Calculated properties

Task: estimate the r²SCAN+rVV10 result for Na6CaBr8 (Fm-3m, cubic).
Answer: nearest neighbours (Ca–Br) 2.88 Å and nearest neighbours (Na–Br) 2.95 Å

Task: estimate the r²SCAN+rVV10 result for AgCm2Cl8 (C2/m, monoclinic).
Answer: nearest neighbours (Ag–Cl) 2.52 Å and nearest neighbours (Cm–Cl) 2.72 Å

Q: What does DFT (r2SCAN) give for Sc4Ru3Si (P4/mmm)?
A: The nearest neighbours (Sc–Ru) is 2.70 Å and the nearest neighbours (Sc–Si) is 2.82 Å.

Task: estimate the DFT (r2SCAN) result for ScZrZn4 (Immm, orthorhombic).
Answer: nearest neighbours (Zn–Zn) 2.48 Å, nearest neighbours (Sc–Zn) 2.92 Å and nearest neighbours (Zr–Zn) 2.92 Å

Q: What does DFT (r2SCAN) give for Sc2Pt2Ga3Ge (Cm)?
A: The nearest neighbours (Ga–Ge) is 2.54 Å, the nearest neighbours (Pt–Ge) is 2.54 Å, the nearest neighbours (Pt–Ga) is 2.55 Å and the nearest neighbours (Sc–Pt) is 2.79 Å.

Q: What does DFT (r2SCAN) give for CaPdGe (P-6m2)?
A: The nearest neighbours (Pd–Ge) is 2.50 Å and the nearest neighbours (Ca–Pd) is 3.16 Å.

Q: What does DFT (r2SCAN) give for LuCu5 (F-43m)?
A: The nearest neighbours (Cu–Cu) is 2.42 Å and the nearest neighbours (Lu–Cu) is 2.86 Å.

Q: What does DFT (r2SCAN) give for CaLaAg (P-62m, hexagonal)?
A: The nearest neighbours (Ca–Ag) is 3.06 Å and the nearest neighbours (La–Ag) is 3.40 Å.

Task: estimate the r²SCAN+U result for LaEuCuO4 (I4mm, tetragonal).
Answer: nearest neighbours (Cu–O) 1.97 Å, nearest neighbours (Eu–O) 2.32 Å and nearest neighbours (La–O) 2.35 Å

Task: estimate the DFT (r2SCAN) result for La2Fe5Si4 (Fmmm, orthorhombic).
Answer: nearest neighbours (Fe–Si) 2.31 Å and nearest neighbours (La–Si) 3.16 Å

Q: What does DFT (r2SCAN) give for Pb6(Te2O6)(TeO3)2Br4 (C2/m, monoclinic)?
A: The nearest neighbours (Te–O) is 1.87 Å, the nearest neighbours (Pb–O) is 2.41 Å and the nearest neighbours (Pb–Br) is 3.35 Å.

Q: What does DFT (r2SCAN) give for DyErY2N4 (P2/m, monoclinic)?
A: The nearest neighbours (Er–N) is 2.43 Å, the nearest neighbours (Dy–N) is 2.44 Å and the nearest neighbours (Y–N) is 2.44 Å.

Task: estimate the r²SCAN+U result for Cs3Pu2Cl8 (P-1, triclinic).
Answer: nearest neighbours (Pu–Cl) 2.76 Å and nearest neighbours (Cs–Cl) 3.38 Å

Task: estimate the DFT (r2SCAN) result for Sc6AgGa2 (P42/mnm, tetragonal).
Answer: nearest neighbours (Sc–Ag) 2.83 Å and nearest neighbours (Sc–Ga) 2.90 Å

Task: estimate the DFT (r2SCAN) result for AuZnAl4 (P4/mmm, tetragonal).
Answer: nearest neighbours (Zn–Al) 2.57 Å and nearest neighbours (Au–Al) 2.59 Å

Q: What does DFT (r2SCAN) give for Cr5P4 (I4/m, tetragonal)?
A: The nearest neighbours (Cr–P) is 2.34 Å.

Q: What does r²SCAN+rVV10 give for TcClF3 (Cmmm)?
A: The nearest neighbours (Tc–F) is 1.89 Å and the nearest neighbours (Tc–Cl) is 2.30 Å.

Q: What does DFT (r2SCAN) give for CoNi3Al4 (P4/mmm, tetragonal)?
A: The nearest neighbours (Co–Al) is 2.45 Å and the nearest neighbours (Ni–Al) is 2.48 Å.

Q: What does DFT (r2SCAN) give for Y3ScAs4 (P2/c, monoclinic)?
A: The nearest neighbours (Sc–As) is 2.80 Å and the nearest neighbours (Y–As) is 2.86 Å.

Q: What does DFT (r2SCAN) give for Mg2Co12As7 (P-6)?
A: The nearest neighbours (Co–As) is 2.24 Å and the nearest neighbours (Mg–As) is 2.82 Å.

Task: estimate the DFT (r2SCAN) result for CoRh5Al6 (Immm, orthorhombic).
Answer: nearest neighbours (Co–Al) 2.53 Å and nearest neighbours (Rh–Al) 2.55 Å

Task: estimate the DFT (r2SCAN) result for CaPdZn2 (Pnma).
Answer: nearest neighbours (Pd–Zn) 2.56 Å and nearest neighbours (Ca–Pd) 2.90 Å

Q: What does DFT (r2SCAN) give for ZrCo3Al2 (P4/mmm, tetragonal)?
A: The nearest neighbours (Co–Al) is 2.51 Å and the nearest neighbours (Zr–Co) is 2.70 Å.

Q: What does DFT (r2SCAN) give for CaPdIn4 (Pmma, orthorhombic)?
A: The nearest neighbours (Pd–In) is 2.65 Å and the nearest neighbours (Ca–Pd) is 3.06 Å.